Q: What does PBEsol+DMFT at 600 K with a fixed double counting, paramagnetic give for the manganese tantalum niobium sulfide MnTa9Nb2S6 (space group Pma2, orthorhombic) (double counting: fixed, bands: pbesol, kelvin: 600)?
A: The paramagnetic DMFT band gap is 0.0 eV, the long-time local moment from DMFT is 2.61 Bohr magnetons and the DMFT local moment μ_loc (instantaneous) is 3.07 Bohr magnetons.

Task: estimate the r2SCAN result for SrInO4N (space group P4bm, tetragonal).
Answer: calculated smallest direct gap 1.44 eV

Task: estimate the r2SCAN result for the zirconium rhenium boride ZrRe6B3 (space group P6_3mc, hexagonal).
Answer: mean atomic volume 12 Å^3/atom

Q: What does r2SCAN give for the manganese aluminum silicide Mn5Al2Si3 (space group P2_1, monoclinic)?
A: The formation energy per atom is -0.3 eV atom⁻¹.

Task: estimate the r2SCAN+U result for the ruthenium vanadium oxide RuV2O6 (space group P2_1/c, monoclinic).
Answer: ρ 5.47 g/cm^3 and energy relative to the most stable decomposition products 16 meV atom⁻¹

Task: estimate the r2SCAN result for the zirconium tungsten nitride Zr2WN4 (space group C2/m, monoclinic).
Answer: formation energy per atom -1.3 eV atom⁻¹

Task: estimate the r2SCAN result for a (113) slab of Ti-Mn-In-Sn compound Ti4Mn2InSn (space group P-4m2, tetragonal).
Answer: surface formation energy 1.5 J m-2

Task: estimate the r2SCAN result for the calcium manganese iridium oxide CaMnIrO6 (space group P-31c, trigonal).
Answer: magnetic moment 0.0 μB per atom